First-principles data

alpha-AlF₃ [#167], nitrogen at an interstitial site; r2SCAN meta-GGA; distance from the N atom to its nearest neighbour, F (charge 0) 1.37 Å; distance from the N atom to its nearest neighbour, F (charge -1) 1.48 Å